Within r²SCAN+rVV10, Sb2Te(0001) [P-3m1]/ruthenium(0001) [P63/mmc], fit 3 is found to have a work of separation of 1.95 J m-2, a shortest interatomic distance across the interface of 2.53 Å and a CPD of -0.488 eV. a film of SrZnF4(001) [I41/a] on copper tungsten sulfide (001) [I-42m] was studied in r²SCAN+rVV10 with HSE06 band edges, where its valence band offset of SrZnF4 with respect to Cu2WS4 equals -3.28 eV and its conduction band offset of SrZnF4 with respect to Cu2WS4 equals 2.07 eV. thallium bismuth sulfide (10-14) [R-3m]/indium phosphide (100) [F-43m], fit 4 was studied in r²SCAN+rVV10, where its work of separation equals 0.811 J m-2, its shortest interatomic distance across the interface equals 2.68 Å and its dipole potential step across the interface equals -0.689 eV. Within r²SCAN+rVV10, barium metasilicate (001) [P212121]/molybdenum disulfide (0001) [P63/mmc] is found to have a work of separation of 0.340 J m-2, a shortest interatomic distance across the interface of 2.98 Å and a dipole potential step across the interface of -0.479 eV. Within r²SCAN+rVV10, molybdenum(100) [Im-3m]/tungsten mononitride (10-10) [P-6m2] is found to have a work of separation of 3.81 J m-2, a shortest interatomic distance across the interface of 2.04 Å and a CPD of -1.23 eV. Zr5Si3(10-10) [P63/mcm] on a calcium sulfide (100) [Fm-3m] substrate was studied in r²SCAN+rVV10 with HSE06 band edges (remark: this method failed a lab check: a barrier's change between two metals on one substrate), where its Ec − EF at the interface equals 0.258 eV and its EF − Ev at the interface equals 3.14 eV. Within r²SCAN+rVV10, molybdenum(110)/lithium chloride (110) is found to have an interfacial spacing d of 2.39 Å. Within r²SCAN+rVV10, copper gallium diselenide (110) [I-42d]/lanthanum scandate (100) [Pnma] is found to have a work of separation of 1.17 J m-2, a shortest interatomic distance across the interface of 1.87 Å and a dipole potential step across the interface of 1.41 eV.